* reaction RuCp2* → Ru(Cp)* + (Cp)* on Al-terminated RuAl(100) precovered with 3.1 CH3CH(CH2)CH3 per nm², 1.61 nm² surface supercell: RPBE//rev-vdW-DF2 (remark: DFT didn't follow the whole path; the clean surface's value is doubtful) difference in gas-referenced transition-state energy between the covered and clean surfaces (covered − clean) 2.15 eV
* reaction Ru(dmbd)(CO)3* + O* → Ru(CO)3* + CH3C(CH2)C(CH3)CH2O* on Ru(10-15) precovered with 5.9 O per nm², 1.69 nm² cell, dmbd: 2,3-dimethylbutadiene: r2SCAN+rVV10//rev-vdW-DF2 (remark: the same calculation in rev-vdW-DF2 missed its lab check on clean surfaces' barriers; the layer rearranges into a higher form than its reference, and a lower one may exist; the search may have missed a lower arrangement of the layer; the clean surface was searched harder than the layer; only an estimate, as no saddle converged; it binds differently on the clean surface; the clean surface's cell may differ in width) difference in gas-referenced transition-state energy between the covered and clean surfaces (covered − clean) 3.02 eV
* (CH3)3CNH2* → CH3C(CH2)(CH3)NH2* + H* on Ir(111) precovered with 7.8 NH/nm², 1.03 nm² surface supercell: r2SCAN+rVV10//rev-vdW-DF2 (remark: the same calculation in rev-vdW-DF2 missed its lab check on clean surfaces' barriers; the layer has a lower arrangement that the search missed; the barrier may be too high, as the path starts above the reactants' lowest state; the layer rearranges into a higher form than its reference, and a lower one may exist; it binds differently on the clean surface) difference in gas-referenced transition-state energy between the covered and clean surfaces (covered − clean) 2.01 eV
* the reaction MoO2(acac)2* → MoO(acac)2* + O* on Mo(321) precovered with 5.4 Si per nm², 1.67 nm² cell, acac: acetylacetonate: r2SCAN+rVV10//rev-vdW-DF2 (remark: the same calculation in rev-vdW-DF2 missed its lab check on clean surfaces' barriers; the clean surface was searched harder than the layer; it binds differently on the clean surface) difference in gas-referenced transition-state energy between the covered and clean surfaces (covered − clean) 2.92 eV